Calculated properties

ordered InTe0.75S0.25 (space group Fmm2, No. 42) by GGA-PBEsol → volume 29.3 Å³/atom
SrMo4W2S8 (space group P-1, No. 2) by GGA-PBEsol → volume 18.4 Å³/atom
antifluorite Mg2Ge (space group Fm-3m) by PET-OMat-S (machine-learned potential) → volume 22.0 Å³/atom
Cs3KAu2P2 (space group Pm) by r²SCAN → volume 33.7 Å³/atom
MgCu2SiSe3Te (space group Cm, No. 8) by HSE → volume 23.6 Å³/atom
Fe3B4 (space group Immm, No. 71) by GGA-PBEsol → volume 7.5 Å³/atom
Ti2NbRu3 (space group P4/mmm, No. 123) by SevenNet-l3i5 (machine-learned potential) → volume 15.1 Å³/atom
ordered ZnSiP1.5Sb0.5 (space group C2, No. 5) by DFT-LDA → volume 20.1 Å³/atom